HfNbCu2Si4 [P4mm], on the lattice of TiNbCu2Si4
functional: DFT-PBEsol
phonon contribution to the basal-plane electrical resistivity at 300 K: 14.40 μΩ cm
phonon contribution to the c-axis resistivity at 300 K: 53.24 μΩ cm
electron-phonon mass enhancement parameter λ: 0.175
conduction-electron mean free path at 300 K: 17.82 nm

ZrRh2 [Fd-3m, no. 227]
functional: rSCAN
calculated band gap: 0.00 eV